Within r2SCAN meta-GGA, a Cu1 F3 Sr2 Te1(1 0 3) slab in P4/nmm is found to have an IP of 2.92 eV.